We ran r2SCAN+rVV10 on F₂/Cu(111), clean surface (coverage 1.14 per nm², reacted: split into 2 × F (on Cu), 1 F-F bond opened) (remark: this method missed its lab check) and found that its reactive adsorption energy from the gas (negative if exothermic) is -6.37 eV. When gaseous Ru(C2H4)(CO)3 (name: tricarbonyl(ethylene)ruthenium) is calculated with B2GP-PLYP-D3(BJ)//ωB97X-D3(BJ) (remark: not checked against measurements), the vertical ionization energy is 8.39 eV, the adiabatic ionization energy is 7.60 eV, the vertical electron affinity is 0.92 eV, the adiabatic electron affinity is 1.72 eV and the anion vertical detachment energy is 2.40 eV. We ran r2SCAN meta-GGA on an O atom (bonded to 2 In and 2 Zn at 1.97 to 2.34 Å) in amorphous InGaZnO4 of low density (4.75 g/cm³) (defect-free, quenched sample 3) (remark: such values missed their lab check; a learned potential made the glass) and found that its quadrupole coupling C_Q of ¹⁷O is -2.92 MHz and its field-gradient asymmetry η is 0.41. When Mo(CO)6 adsorbed on a full inhibitor layer of HCOOH (bound by HCOOH + NH2* → CHO2* + NH3; 4.3 per nm²) on a-Si₃N₄ surface bearing 4.3 NH₂ groups and 4.3 NH groups per nm² (surface cell area 1.16 nm²) is calculated with HSE06-D3(BJ)//r2SCAN+rVV10 (remark: not checked against measurements; one patch of a glass that a learned potential made; the slab has a lower form), the molecular adsorption energy (negative if bound) is -0.63 eV. We ran r2SCAN on HSE06 geometries on the point defect O_N in wurtzite AlN in P6₃mc (charge 0, spin 1/2, about Cs symmetry, nucleus: Al with 1 O at 1.85 Å and 3 N at 1.86 to 1.89 Å, 3.21 Å from the atom with the most spin) (remark: this charge is never the stable one; the isotropic part lacks core polarization) and found that its isotropic ²⁷Al hyperfine coupling a is 24.8 MHz and its axial ²⁷Al hyperfine coupling b (A∥ = a + 2b) is 1.53 MHz. When an O atom (bonded to 2 In and 2 Zn; 3.26 Å from the defect) at interstitial H (charge -1; as H on metal; nearest metals Ga at 1.9 Å, In at 2.0 Å, Zn at 2.5 Å, In at 3.0 Å and In at 3.1 Å) in amorphous In-Ga-Zn oxide (In:Ga:Zn = 2:1:1) is calculated with LAK on r2SCAN geometries (remark: such values missed their lab check; a learned potential made the glass; usually not the lowest form at this charge), the quadrupole coupling C_Q of ¹⁷O is -0.81 MHz. We ran ωB97X-D3(BJ) on the transition state of the gas-phase ligand exchange Ir(C2H4)2Cp + AlH3 → IrH(C2H4)2 + AlH2Cp (spin multiplicity 1, reaction step 1/2) and found that its Ir-C distance (bond that the reaction breaks) is 2.15 Å, its Ir-C Mayer bond order (bond that the reaction breaks) is 1.65, its Al-H distance (bond that the reaction breaks) is 1.60 Å, its Al-H Mayer bond order (bond that the reaction breaks) is 0.83, its Ir-H distance (bond that the reaction forms) is 2.37 Å and its Ir-H Mayer bond order (bond that the reaction forms) is 0.10. When B32 InLi (after r2SCAN structural relaxation) is calculated with r2SCAN+SOC (remark: the lattice has imaginary phonons at 295 K in one or more functionals), the ballistic conductance per area (across the (001) plane) is 0.150 ×10¹⁵ S/m², the ballistic conductance per area (across the (110) plane) is 0.151 ×10¹⁵ S/m² and the ballistic conductance per area (across the (111) plane) is 0.148 ×10¹⁵ S/m².